First-principles data

vdW-DF3-opt2 predicts that Al₄P₃N (space group Pm3̄m, no. 221) (remark: doubtful: the cell and its end members may not have kept one structure) has a ΔE_mix vs. Fm3̄m AlN and Fm3̄m AlP of 378.4 meV atom⁻¹.